formula & symmetry & case & functional & remark & result \\
\hline
GaBP$_2$ & No. 115 & - & PET-OMAD-S (machine-learned potential) & without LO-TO splitting & highest Γ-point phonon frequency 663 cm⁻¹ \\
TaNb$_2$W$_4$Al & No. 123 & +3.6% biaxial strain parallel to (110), zero out-of-plane strain & DFT-r2SCAN & - & near-Fermi-level density of states (DOS, window half-width ≈ 0.2 eV) 0.847 states/eV per atom; strain-induced change in total energy 62.51 meV/atom; average in-plane stress (tensile positive) 15.53 GPa \\
CoNiCu$_2$ & No. 156 & - & DFT-PBE & - & heat of formation 0.05 eV per atom \\
Cs$_2$YAgCl$_6$ & No. 225 & -1% equibiaxial strain in (001) & DFT-PBEsol & - & directional harmonic mean hole mass ⟨1/m$_h$*⟩⁻¹ 0.805 m_0; strain-induced change in total energy 1.029 meV/atom; average in-plane stress (tensile positive) -0.514 GPa \\